- amorphous oxide of In and Zn in the atomic ratio 1:5, O atom (neighbours Zn at 2.03 Å (which has 4 O), In at 2.15 Å (5 O), In at 2.21 Å (5 O), In at 2.28 Å (6 O); 2.7 Å from the defect) at an O vacancy (charge 0; the missing O was bonded to 1 In and 3 Zn; nearest metals Zn at 1.7 Å, Zn at 1.8 Å, Zn at 2.1 Å, In at 2.2 Å and Zn at 2.9 Å): r2SCAN with a full core hole (remark: such values missed their lab check; a learned potential made the glass; it may ionize in a larger cell) shift of the onset of the O K-edge absorption (relative to the same atom without the defect) -0.18 eV, shift of the centroid of the O K-edge absorption (relative to the same atom without the defect) 0.03 eV